First-principles data

Hf-doped 2H-MoSe₂ (P63/mmc) with 4.17% of Mo sites substituted (6.7×10²⁰ cm⁻³), layered bulk crystal, periodic neutral dopants, pristine r2SCAN+rVV10 cell, no SOC
functional: LAK on r²SCAN+rVV10 geometries
remark: not checked against measurements; its carriers are neither clearly free nor bound
separation above the conduction band edge of the valley at 0.25 of the way from K to H, undoped host: 0.172 eV
change in the conduction valley energy at 0.25 of the K→H path relative to the band edge due to doping: 0.010 eV
depth of the valence valley at K below the valence band edge in the undoped host: 0.315 eV
Δ depth of the K valence valley below the valence band edge, doped vs. undoped: -0.082 eV

2H-WS2 (P63/mmc) with F on 1% of the S sites (3.7×10²⁰ cm⁻³), bulk layered crystal, periodic array of neutral dopants, at the undoped r2SCAN+rVV10 lattice, site symmetry m, no spin-orbit coupling
functional: r²SCAN on r²SCAN+rVV10 geometries
remark: not checked against measurements; another form is close in energy, and other methods may prefer it
separation above the conduction band edge of the valley at 0.25 of the way from K to H, undoped host: 0.169 eV

2H-WS2 (P63/mmc) with Cl on 2.08% of the S sites (7.7×10²⁰ cm⁻³), bulk layered crystal, periodic array of neutral dopants, at the undoped r2SCAN+rVV10 lattice, site symmetry 3m, no spin-orbit coupling
functional: r²SCAN on r²SCAN+rVV10 geometries
remark: not checked against measurements; another form is close in energy, and other methods may prefer it
separation above the conduction band edge of the valley at 0.25 of the way from K to H, undoped host: 0.168 eV
change in the conduction valley energy at 0.25 of the K→H path relative to the band edge due to doping: 0.093 eV

2H-WSe2 (P63/mmc) with F on 1% of the Se sites (3.2×10²⁰ cm⁻³), bulk layered crystal, periodic array of neutral dopants, at the undoped r2SCAN+rVV10 lattice, site symmetry m, no spin-orbit coupling
functional: TASK on r²SCAN+rVV10 geometries
remark: not checked against measurements; another form is close in energy, and other methods may prefer it
separation above the conduction band edge of the valley at 0.25 of the way from K to H, undoped host: 0.186 eV
change in the conduction valley energy at 0.25 of the K→H path relative to the band edge due to doping: -0.040 eV
depth of the valence valley at K below the valence band edge in the undoped host: 0.222 eV
Δ depth of the K valence valley below the valence band edge, doped vs. undoped: 0.003 eV

Sn-doped 2H-WS₂ (P63/mmc) with 4.17% of W sites substituted (7.7×10²⁰ cm⁻³), layered bulk crystal, periodic neutral dopants, pristine r2SCAN+rVV10 cell, no SOC
functional: LAK on r²SCAN+rVV10 geometries
remark: not checked against measurements; its carriers are neither clearly free nor bound
separation above the conduction band edge of the valley at 0.25 of the way from K to H, undoped host: 0.163 eV
change in the conduction valley energy at 0.25 of the K→H path relative to the band edge due to doping: -0.039 eV